Mo2 Se7 Ta2 Te1 (space group Pm, #6) | HSE12s | density of states within about 0.4 eV of the Fermi level 0.431 states/eV per atom
Tl<sub>2</sub>CdTiO<sub>4</sub> (thallium cadmium titanium oxide) (space group I-4, #82) | HSE06 hybrid DFT | volume 18.8 Å³ per atom
Ca1 Co2 Ga4 Mg2 Sr1 (space group P4/mmm, #123) | r2SCAN meta-GGA | lattice constant a 4.609 Å | lattice constant c 9.523 Å | density 4.704 g/cm³ | mean distance to the nearest neighbour 2.511 Å | mean distance from Ca to its 12 nearest neighbours 3.265 Å
Nb2Fe (space group I4/mcm) | PBEsol+SOC | density of states within about 0.2 eV of the Fermi level 1.073 states/eV per atom
Cu2GaBSe2S2 (space group Ama2) | GGA-PBEsol | energy of mixing from Cu2GaBSe4 and Cu2GaBS4 in the Ama2 structure 7.25 meV/atom
ferroelectric α-K<sub>2</sub>ZnBr<sub>4</sub>, neutral Br vacancy (VBr) (site 4 of 4), supercell of 28 atoms | DD-RSH-CAM | calculated gap between filled and empty levels 3.051 eV | net spin moment of the cell 1 μB | largest spin moment on one atom 0.256 μB
Si2CN4 (space group Pc), Pd substituting for Si, 1 in 8 | r2SCAN meta-GGA | substitution energy 7.80 eV
tetragonal InGaAl2Sb4 (space group I-4), Pb incorporated on the In sublattice (PbIn), sublattice concentration 1/5 | r2SCAN meta-GGA | lattice constant a 6.273 Å | lattice constant c 12.58 Å | mean distance from the doped site to its 4 nearest neighbours 2.956 Å | change in volume per atom 1.108 %
Nb3MnS6 (space group P6322), Cu substituting for Mn, 1 in 4 | GGA-PBEsol | density of states within about 0.4 eV of the Fermi level 0.432 states/eV per atom | spin polarisation near the Fermi level 28.31 % | net spin moment of the cell 11.16 μB | largest spin moment on one atom 3.621 μB
Al1 In1 P1 Sb1(010) surface (space group Cc, #9), t<sub>film</sub> = 8.5 Å | GGA-PBEsol | ionization potential 5.07 eV
Hf<sub>2</sub>Pt<sub>2</sub>AlSb (hafnium platinum aluminum antimonide) (space group I-42d, #122), (110) surface plane, t<sub>film</sub> = 8.8 Å | r2SCAN meta-GGA | mean distance to the nearest neighbour 2.603 Å | distance between the film's outermost nuclei 7.091 Å | shortest distance between two atoms 2.526 Å
In5AsSb4 (space group C2/m), neutral In-on-Sb antisite (site 1 of 2), 30-atom cell | SOGGA | density of states within about 0.4 eV of the Fermi level 0.514 states/eV per atom